Simulation summary

DFT-r2SCAN predicts that interstitial He in TiC (space group Fm-3m) (most stable site, He takes a site of C and pushes that atom out, He next to 6 Ti and 4 C, host C displaced off the lattice sites) (remark: rough, from a coarse k-mesh) has a defect relaxation volume of 10.1 Å^3. r2SCAN+rVV10 gives a single tin adatom at the B-type step edge, with its triangular microfacet, on copper (111) an E(step foot) − E(terrace) of -0.739 eV. HSE06 on r2SCAN geometries predicts that an In atom (bonded to 5 O at 2.09 to 2.19 Å) in a-InGaZnO (In:Ga:Zn = 2:1:3) (defect-free, quenched sample 7) (remark: such values missed their lab check, which had only other elements; a learned potential made the glass) has a QCC C_Q for In-115 of 156 MHz. DFT-PBEsol predicts that (Be + Sb)-doped rutile TiO₂ (16-f.u. cell, Ti sites substituted with 1 Be and 2 Sb) (lowest arrangement found, stress-free, space group P1, the ideal rutile cell's axes a ≤ b) (remark: not checked against measurements; the rutile cell is partly reconstructed; the rutile cell can't hold a distortion that may lower it; undoped rutile TiO2 comes out much too soft; includes local shifts around the defects) has a mean polar displacement Δ_Ti along a of 0.026 Å, an average polar displacement of Ti along b of 0.020 Å and an average polar displacement of Ti along c of 0.016 Å. DFT-PBEsol gives Co (space group P6₃/mmc) (under a constant hydrostatic tension of 2 GPa, in shear on (0001) along [1-100], other stresses relaxed, stress and strain counted from the hydrostatic state) a total magnetization per 2-atom cell under 10.5% shear strain of 3.19 μ_B and a total magnetization per 2-atom cell under 14% shear strain of 3.24 μ_B. HSE06-D3(BJ)//r2SCAN+rVV10 with a ωB97M-V cluster correction gives the etch step (*O)3SiF + HF(g) + HF(g) → (*O)2SiF2 + *OH + HF(g) (HF breaking the Si-O back bond, with a second HF as the proton's relay; once the site has reacted with 1 HF) on bare α-quartz SiO2(0001), closed by siloxane bridges (1.44 nm² cell) (remark: r2SCAN+rVV10 missed its lab check on barriers) an intrinsic activation barrier (referenced to the adsorbed reactants) of 0.90 eV, a transition-state energy relative to the separated reactants of 0.25 eV and a reverse activation barrier with respect to the adsorbed final state of 0.35 eV. r2SCAN ΔSCF on r2SCAN+rVV10 geometries predicts that a surface O atom (bonded to 2 Hf, and to N of the adsorbate; 2.2 Å below the adsorbate-free surface's top heavy atom) beside intact adsorbed NH on amorphous HfO₂ surface with OH at an areal density of 6.7 nm⁻² (coverage 0.84 per nm²) (remark: its lab check passed, but had no case like this; one small patch, and a learned potential made the glass; a bond of the surface opens) has an EB(O 1s) (adsorbate-free surface E_vac = 0, calibrated to one experimental line) of 536.01 eV, a ΔBE(O 1s) vs. the substrate peak of 1.66 eV, an initial-state contribution to the O 1s core-level shift relative to the substrate peak of 1.32 eV and a ΔBE_final(O 1s) vs. substrate peak of 0.34 eV. DFT-r2SCAN predicts that Re on Ga's site in beta-Ga2O3 (space group C2/m) (charge +4, on the Ga site with 4 O at 1.84 to 1.87 Å) has a q_Bader(Ga) averaged over 3 atoms 3.3 Å from the defect center of 1.92 e, a q_Bader(O) averaged over 2 atoms 3.4 Å from the defect center of -1.28 e and a Bader effective charge of an individual Ga atom at a distance of 3.7 Å from the defect center of 1.99 e. ωB97M-V//ωB97X-D3(BJ) predicts that the gas-phase protolysis TiCl4 + PH3 → Ti(PH2)Cl3 + HCl has a κ_Eckart (highest TS, 100 °C) of 1.7, a κ_Eckart (highest TS, 200 °C) of 1.4, a κ_Eckart (highest TS, 300 °C) of 1.2 and a κ_Eckart (highest TS, 400 °C) of 1.2. optB88-vdW//rev-vdW-DF2 gives the reaction Ni(tmeda)Cl2* → Ni(CH3N(CH3)CH2CHN(CH3)CH3)Cl2* + H* on Al/Ni-terminated NiAl(110) precovered with 7.3 CH3 per nm² (1.64 nm² cell, tmeda: tetramethylethylenediamine) (remark: the same calculation in rev-vdW-DF2 missed its lab check on clean surfaces' barriers) an ETS − EIS, with the adsorbed reactant as initial state of 2.93 eV, a TS energy vs. gas-phase reactant of 1.64 eV and a change in apparent activation energy relative to the clean surface, both measured from the gas phase of 1.12 eV. DFT-r2SCAN gives diffusion of the pair of substitutional W and a vacancy on Si sites along the (011) twin boundary in MnP-type NiSi (remark: not checked against measurements) a segregation energy referenced to the identical defect in bulk NiSi (negative values favor segregation) of -0.65 eV. r2SCAN+rVV10 predicts that NMe3 adsorbed on Si(111), with one H on each top Si atom (coverage 0.87 per nm², intact) has a d_min(H_ads···H_surf), nonbonded of 2.31 Å and a largest C-H bond length change upon adsorption of 0.014 Å. r2SCAN on HSE06 geometries gives a nearest-neighbor Sc_Hf–Sc_Hf pair in HfZrO₄ (hafnium zirconium oxide) (space group Pc) (polar orthorhombic phase, Hf and Zr in alternate (001) planes, charge -1, spin 1/2, about C1 symmetry, nucleus: Sc with 7 O at 2.06 to 2.30 Å, part of the defect, 2.25 Å from the atom with the most spin) (remark: transition-metal guests' couplings missed their lab check; this charge is never the stable one) an a_iso(⁴⁵Sc) of -13.1 MHz and an anisotropic hyperfine constant b of ⁴⁵Sc (A∥ = a + 2b) of 0.51 MHz. DFT-HSE06 gives a nearest-neighbor C_Al–Ge_Al pair in α-Al₂O₃ (space group R3̄c) (in its lowest form at each charge) (remark: not checked against measurements) a transition level ε(0/+) measured from the VBM of 4.75 eV, a shift per unit pressure of the (+1/0) defect level measured from the valence band edge, ET − EV of 6 meV/GPa and a shift per unit pressure of the (+1/0) trap depth measured from the conduction band edge, EC − ET of 45 meV/GPa. HISS gives a nearest-neighbor Cl_C–Fᵢ pair in 4H-SiC (space group P6₃mc) (on the quasi-cubic site of C, net spin 0 μB at charge +2 and 1 μB at charge +1) (remark: this method missed its lab check) a transition level ε(+/2+) measured from the VBM of 2.66 eV and a transition level ε(+/2+) measured down from the CBM of 1.02 eV. PBEsol on rescaled r2SCAN geometries gives interstitial H in MoSi2 (space group I4/mmm) (under 1 bar of H2, if no compound forms) (remark: not checked against measurements) a common logarithm of the equilibrium H-to-host atom ratio in solid solution at 100 °C of -17.1, a common logarithm of the equilibrium H-to-host atom ratio in solid solution at 400 °C of -11.0 and a common logarithm of the equilibrium H-to-host atom ratio in solid solution at 800 °C of -8.2.